Simulation summary

We ran r²SCAN+rVV10 on the band of the O-H stretch of OH bonded to Hf and Si (one mode per cell) at the reacting site after the step O-HfBr3* + H2O → O-HfBr2(OH)* + HBr (earlier: HfBr4 binds at O-H and loses Br as HBr) on (101)-oriented alpha-cristobalite SiO2 with 4.9 Q3 Si-OH surface sites per nm² (1.6 nm² cell) (remark: such values missed their lab check in r2SCAN+rVV10; the product may have lower forms) and found that its harmonic wavenumber is 3745 cm-1, its anharmonic wavenumber (Morse estimate) is 3556 cm-1 and its harmonic wavenumber with D in place of H is 2726 cm-1.